Zr2TaCN2 [P-3m1] was studied in r2SCAN meta-GGA, where its average volume per atom equals 11.8 Å3/atom.